r2SCAN predicts that the neutral Pd self-interstitial in CaYPd5Si2 in P4/mmm, tetragonal (36-atom simulation cell, with respect to the elemental phases) has an E_form of 1.71 eV.
PBEsol gives Pt3Ni2Al in Cmmm, orthorhombic a cell volume per atom of 13.2 Å³/atom.